Simulation summary

MnFe3Co2Ni2 (Amm2) / PBEsol+DMFT / long-time d-shell moment in the paramagnet (maximum over sites) 1.821 Bohr magnetons / maximum instantaneous local moment of a d shell 2.640 Bohr magnetons
high-temperature tetragonal NiLa$_{2}$O$_{4}$, +3% uniaxial strain along [001] / PBEsol+DMFT (remark: not the ground state) / long-time d-shell moment in the paramagnet (maximum over sites) 1.821 Bohr magnetons / maximum instantaneous local moment of a d shell 1.877 Bohr magnetons
tetragonal Cu$_{4}$Ti$_{3}$ (I4/mmm, #139) / PBEsol+DMFT / long-time d-shell moment in the paramagnet (maximum over sites) 0.385 Bohr magnetons / maximum instantaneous local moment of a d shell 1.700 Bohr magnetons / quasiparticle mass enhancement 1.330
tetragonal Sn$_{4}$Co (P4/nbm, #125), -0.5% biaxial strain in the (001) plane / PBEsol+DMFT / long-time d-shell moment in the paramagnet (maximum over sites) 0.118 Bohr magnetons / maximum instantaneous local moment of a d shell 1.358 Bohr magnetons / quasiparticle mass enhancement 1.174
TiMnCo4Sn2 (P4/nmm) / PBEsol+DMFT / long-time d-shell moment in the paramagnet (maximum over sites) 3.554 Bohr magnetons / maximum instantaneous local moment of a d shell 3.704 Bohr magnetons
rhombohedral Ga$_{4}$Pd$_{2}$CoCa (R$\bar{3}$m, #166) / PBEsol+DMFT / long-time d-shell moment in the paramagnet (maximum over sites) 0.467 Bohr magnetons / maximum instantaneous local moment of a d shell 1.438 Bohr magnetons / quasiparticle mass enhancement 1.412
FeSi-type RuSi (P213) / PBEsol+DMFT / long-time d-shell moment in the paramagnet (maximum over sites) 0.032 Bohr magnetons / maximum instantaneous local moment of a d shell 1.419 Bohr magnetons
Rb2NaFeH6 (P-3m1) / PBEsol+DMFT / long-time d-shell moment in the paramagnet (maximum over sites) 1.137 Bohr magnetons / maximum instantaneous local moment of a d shell 1.626 Bohr magnetons
trigonal TiZr$_{3}$As$_{4}$ (P3m1, #156) / PBEsol+DMFT / long-time d-shell moment in the paramagnet (maximum over sites) 0.092 Bohr magnetons / maximum instantaneous local moment of a d shell 1.616 Bohr magnetons / quasiparticle mass enhancement 1.074
cubic V$_{12}$GeAs$_{3}$ (Fm$\bar{3}$, #202) / PBEsol+DMFT / long-time d-shell moment in the paramagnet (maximum over sites) 0.168 Bohr magnetons / maximum instantaneous local moment of a d shell 1.865 Bohr magnetons / quasiparticle mass enhancement 1.275
cubic CrCl$_{3}$ (chromium(III) chloride) (Pm$\bar{3}$m, #221), on the lattice of MoCl3 / PBEsol+DMFT / long-time d-shell moment in the paramagnet (maximum over sites) 3.031 Bohr magnetons / maximum instantaneous local moment of a d shell 3.181 Bohr magnetons
HfCoGe (Pnma), -1.2% biaxial strain in the (001) plane / PBEsol+DMFT / long-time d-shell moment in the paramagnet (maximum over sites) 0.198 Bohr magnetons / maximum instantaneous local moment of a d shell 1.420 Bohr magnetons / quasiparticle mass enhancement 1.272
tetragonal CrB (I41/amd) / PBEsol+DMFT / long-time d-shell moment in the paramagnet (maximum over sites) 0.167 Bohr magnetons / maximum instantaneous local moment of a d shell 1.868 Bohr magnetons / quasiparticle mass enhancement 1.238
tetragonal Cu$_{3}$VO$_{4}$ (copper(I) vanadate) (I$\bar{4}$2m, #121) / PBEsol+DMFT / long-time d-shell moment in the paramagnet (maximum over sites) 0.026 Bohr magnetons / maximum instantaneous local moment of a d shell 1.593 Bohr magnetons
PdZnO2 (R-3m) / PBEsol+DMFT / long-time d-shell moment in the paramagnet (maximum over sites) 0.076 Bohr magnetons / maximum instantaneous local moment of a d shell 0.945 Bohr magnetons / quasiparticle mass enhancement 1.077
BaFe2O5Y (P4/mmm) / PBEsol+DMFT / long-time d-shell moment in the paramagnet (maximum over sites) 4.083 Bohr magnetons / maximum instantaneous local moment of a d shell 4.152 Bohr magnetons
cubic Ni$_{7}$Co (Fm$\bar{3}$m, #225), -1% biaxial strain in the (001) plane / PBEsol+DMFT / long-time d-shell moment in the paramagnet (maximum over sites) 1.332 Bohr magnetons / maximum instantaneous local moment of a d shell 1.774 Bohr magnetons / quasiparticle mass enhancement 2.444
rhombohedral VInMg$_{2}$O$_{6}$ (R3, #146) / PBEsol+DMFT / long-time d-shell moment in the paramagnet (maximum over sites) 0.094 Bohr magnetons / maximum instantaneous local moment of a d shell 1.444 Bohr magnetons
tetragonal BiNi$_{3}$ (I4/mmm, #139) / PBEsol+DMFT / long-time d-shell moment in the paramagnet (maximum over sites) 0.122 Bohr magnetons / maximum instantaneous local moment of a d shell 0.964 Bohr magnetons / quasiparticle mass enhancement 1.567
rhombohedral Co$_{3}$Mo$_{2}$ (R$\bar{3}$m, #166) / PBEsol+DMFT / long-time d-shell moment in the paramagnet (maximum over sites) 1.097 Bohr magnetons / maximum instantaneous local moment of a d shell 1.802 Bohr magnetons / quasiparticle mass enhancement 2.495
rhombohedral NiCo$_{3}$Pt (R3m, #160) / PBEsol+DMFT / long-time d-shell moment in the paramagnet (maximum over sites) 1.031 Bohr magnetons / maximum instantaneous local moment of a d shell 1.710 Bohr magnetons / quasiparticle mass enhancement 2.455
tetragonal SRO (I4/mcm, #140) / PBEsol+DMFT / long-time d-shell moment in the paramagnet (maximum over sites) 1.199 Bohr magnetons / maximum instantaneous local moment of a d shell 1.845 Bohr magnetons / quasiparticle mass enhancement 2.567
rhombohedral NiCoMn$_{5}$ (R3m, #160) / PBEsol+DMFT / long-time d-shell moment in the paramagnet (maximum over sites) 0.685 Bohr magnetons / maximum instantaneous local moment of a d shell 2.160 Bohr magnetons / quasiparticle mass enhancement 1.716
tetragonal MnSmSi (P4/nmm, #129) / PBEsol+DMFT / long-time d-shell moment in the paramagnet (maximum over sites) 1.877 Bohr magnetons / maximum instantaneous local moment of a d shell 2.601 Bohr magnetons